Computed values

* Hf4C3N [R-3m], (10-11) surface, ending in half a plane of N over Hf: r2SCAN isotropic surface stress f (tensile positive) -2.3 N/m